Calculated properties

Cr3S4 (R-3) was studied in SevenNet-0 (machine-learned potential), where its minimum optical phonon frequency ω$_{min}$ at the Γ point (imaginary modes negative) equals 103.0 cm^-1.
Within PET-OMat-S (machine-learned potential), trigonal C$_{2}$Cr$_{3}$Hf$_{2}$Ti (P3m1, #156) is found to have a minimum optical phonon frequency ω$_{min}$ at the Γ point (imaginary modes negative) of 16.36 cm^-1.
hexagonal AsU (P6$_{3}$/mmc, #194) was studied in r2SCAN (remark: doubtful), where its minimum optical phonon frequency ω$_{min}$ at the Γ point (imaginary modes negative) equals 54.65 cm^-1.
Within GFN1-xTB (tight binding), orthorhombic AsB$_{3}$N$_{2}$ (Fmm2, #42) is found to have a minimum optical phonon frequency ω$_{min}$ at the Γ point (imaginary modes negative) of -187.3 cm^-1.